DFT results

vanadium molybdenum oxide V$_3$MoO$_6$ (space group No. 155) by r²SCAN -> volume 10 Å³ per atom
Ti$_3$GeO$_8$ (space group No. 71) by HSE -> volume 10 Å³ per atom
Zn$_4$SeS$_3$ (space group No. 121), temperature: 900, bands: hse06, carriers: electrons, doping: 19 by phonons at Γ and the response to a field (r2SCAN) -> static permittivity, as AMSET was given it 8.8, polar phonon's effective energy 39 meV
MgCd2Te3 (space group Cc) by r²SCAN -> density 5.03 g/cm³, energy above competing phases 2 meV/atom, cohesive energy 2.51 eV/atom
sodium cadmium chloride Na$_3$Cd$_2$Cl$_7$ (space group No. 36) by strained cells' levels (r2SCAN, without spin-orbit coupling) -> holes' deformation potential 0.4 eV
Mg$_3$SiO$_5$ (space group No. 186) by r²SCAN -> volume 11 Å³ per atom
CoPt2Al4 (space group R-3m) by r²SCAN -> energy of formation -0.9 eV per atom
kyanite (Al$_2$SiO$_5$) by r²SCAN -> energy of formation -3.2 eV per atom [measured: formation enthalpy -2596 kJ/mol (kyanite, 298 K, adjusted within uncertainties for consistency among polymorphs, calorimetry and phase equilibria)]